HCOOH on O-precovered Ir(111) (quarter monolayer, fcc hollows, 2×2 periodicity), adsorbed as the whole molecule, 0.98 per square nanometre
functional: vdW-DF2
length of the shortest adsorbate-to-surface O-Ir bond: 2.32 Å